DFT results

When CoNi2 in Fmmm is calculated with DFT-r2SCAN, the calculated band gap is 0.00 eV.

We ran DFT-r2SCAN on Zr3SiSe in Cmcm and found that its lowest optical phonon at the zone centre (negative if imaginary) is 80.49 cm⁻¹.

We ran SevenNet-0+D3(BJ) (machine-learned potential) on ordered CdSe0.5Te0.5 in I-42d (remark: without LO-TO splitting) and found that its highest zone-center phonon is 176 cm⁻¹.

When SiTaTi in I4/mmm is calculated with optB88-vdW, the calculated band gap is 0.00 eV.